First-principles data

ScGe in Cmcm, #63
functional: PBEsol+SOC
remark: doubtful
Fermi velocity averaged over the Fermi surface: 4.505 10⁵ m/s

cubic ReO₃, -2.25% uniaxial strain along [110], other dimensions held
functional: PBE
Fermi velocity averaged over the Fermi surface: 8.887 10⁵ m/s

WRu2Al in Fm-3m
functional: WC
Fermi velocity averaged over the Fermi surface: 2.435 10⁵ m/s

TaNbP2 in P4/mmm
functional: vdW-DF-cx
remark: doubtful
Fermi velocity averaged over the Fermi surface: 6.178 10⁵ m/s

Ag
functional: PBE
Fermi velocity averaged over the Fermi surface: 14.19 10⁵ m/s
directionally averaged bare plasma frequency: 9.236 eV
direction-averaged resistivity scaling figure of merit (ρ0λ): 8.341 10⁻¹⁶ Ω m²
expt.: plasma energy = 9.01 eV

RhAl₃ in Pm3̄m, #221
functional: rev-vdW-DF2
remark: doubtful
Fermi velocity averaged over the Fermi surface: 5.954 10⁵ m/s

D022 VAl₃ in I4/mmm, #139, -2.4% uniaxial strain along [110]
functional: PBEsol
Fermi velocity averaged over the Fermi surface: 2.175 10⁵ m/s
total energy per atom referenced to zero strain: 8.352 meV per atom
uniaxial normal stress (compression negative): -8.017 GPa

NbZrN₂ in P6̄m2, #187
functional: r2SCAN
remark: doubtful
Fermi velocity averaged over the Fermi surface: 4.252 10⁵ m/s

CuPt in P6̄m2, #187
functional: BLYP
Fermi velocity averaged over the Fermi surface: 7.036 10⁵ m/s
directionally averaged bare plasma frequency: 6.558 eV
in-plane Drude plasma frequency: 7.320 eV
c-axis Drude plasma frequency: 4.675 eV
direction-averaged resistivity scaling figure of merit (ρ0λ): 8.625 10⁻¹⁶ Ω m²
product of resistivity and electron mean free path in the ab plane: 7.091 10⁻¹⁶ Ω m²

hcp Cd, -0.75% biaxial strain in the (10-10) plane
functional: PBE
Fermi velocity averaged over the Fermi surface: 12.28 10⁵ m/s
directionally averaged bare plasma frequency: 8.114 eV
direction-averaged resistivity scaling figure of merit (ρ0λ): 11.02 10⁻¹⁶ Ω m²
⟨σ∥⟩ (tension positive): -0.736 GPa

hcp Hf in P63/mmc
functional: PBE
remark: doubtful
Fermi velocity averaged over the Fermi surface: 3.776 10⁵ m/s

LaIn3 in Pm-3m
functional: revPBE
remark: doubtful
Fermi velocity averaged over the Fermi surface: 5.738 10⁵ m/s